{"compound": "Ti₂ZrO₆", "space_group": "Cm", "system": "at 5 GPa", "method": "PBEsol", "low-frequency dielectric constant": 32}